Calculated properties

Within TASK, an O vacancy with added S near the interface of amorphous Al₂O₃ on β-Ga₂O₃(2̄01) (β-Ga₂O₃, 1.1 Å from interface 1) (remark: one site in one model; the same calculation in HSE06 missed its lab check) is found to have a (+2/0) CTL referenced to the VBM of β-Ga₂O₃ of 0.70 eV. a near-interface O vacancy in a-SiO₂/β-Ga₂O₃(2̄01) (1.0 Å into the β-Ga₂O₃ layer from interface 1, site with 3 gallium neighbours) was studied in TASK (remark: one site in one model; the same calculation in HSE06 missed its lab check), where its (+2/0) CTL referenced to the VBM of β-Ga₂O₃ equals 1.63 eV.